formula; system; functional; result
diamond cubic Si; nearest-neighbor C(Si)–V(Si) pair, charge -1, spin 1/2, about Cs symmetry, nucleus: Si with 4 Si at 2.36 Å, 3.8 Å from the atom with the most spin; DFT-HSE06; "net spin on the atom (in its Voronoi cell) 0.037 electrons; net s spin on the atom (in its PAW sphere) 0.003 electrons; net p spin on the atom (in its PAW sphere) 0.013 electrons; net d spin on the atom (in its PAW sphere) 0.001 electrons"
4H-CSi; point defect V(C), 4H polytype, charge +1, spin 1/2, on the quasi-cubic site of C, about Cs symmetry, nucleus: Si with 3 C at 1.86 to 1.91 Å, 3.04 Å from the atom with the most spin; DFT-HSE06; "net spin on the atom (in its Voronoi cell) 0.132 electrons; net s spin on the atom (in its PAW sphere) 0.011 electrons; net p spin on the atom (in its PAW sphere) 0.036 electrons; net d spin on the atom (in its PAW sphere) 0.008 electrons"
monoclinic HfO₂; nearest-neighbor Nᵢ–Nᵢ pair, charge -1, spin 1/2, about Ci symmetry, nucleus: Hf with 7 O at 2.09 to 2.35 Å and 2 N at 2.12 to 2.82 Å, 2.12 Å from the atom with the most spin, mean of 2 alike; r2SCAN on HSE06 geometries; net spin on the atom (in its Voronoi cell) 0.072 electrons